First-principles data

Al substituting for Hf at the 180° domain wall on (010) in ferroelectric orthorhombic (Pca2_1) HfO₂, tetragonal pattern kept, polar layers in register, -2% biaxial strain across the polar axis, charge -1, defect at (0, 0, 0) of the non-polar parent cell, one defect per 52 Å² of wall | r2SCAN+rVV10 | distance from Al to its nearest bonded neighbor at the lowest-energy domain-wall site 1.81 angstrom | Q_B(Al), lowest-energy site at the wall 2.59 e | distance from Al to its nearest bonded neighbour in the preferred domain 1.84 angstrom | net atomic charge of Al from Bader analysis, preferred domain 2.59 e